Simulation summary

compound	system	method	remark	result
Si3N4/Al0.25Ga0.75N system (polar Al0.25Ga0.75N orientations)	N atom (bonded to 4 Si at 1.75 to 1.93 Å; 2.1 Å from the defect's centre; 4.2 Å into the amorphous Si3N4 from the interface at the N face (000-1) of Al0.25Ga0.75N) at an N vacancy (charge +1; 4.0 Å into the amorphous Si3N4 from the interface at the N face (000-1) of Al0.25Ga0.75N) in a stack	PBEsol ΔSCF on HSE06 geometries	atoms' shifts narrowly missed their lab check; one small model of the interface	ΔBE (N 1s, same atom, with defect minus without) 1.75 eV; initial-state component of the N 1s CLS vs. the same atom in the defect-free cell 2.09 eV; ΔEB^final(N 1s), screening term only, vs. the same atom without the defect -0.34 eV
aqueous-phase reaction [Hf(OH)2(H2O)6]²⁺ + C6H5NO2 → [Hf(C6H4NO2)(OH)(H2O)5]²⁺ + 2 H2O	ligand, in any protonation state: picolinate	ωB97M-V/C-PCM//B3LYP-D4 with no outer waters	not checked against measurements, and ωB97M-V/SMD's mean absolute error on binding constants is 9.3 log units	logarithm of the equilibrium constant (log_10 K) at 25 °C 9.2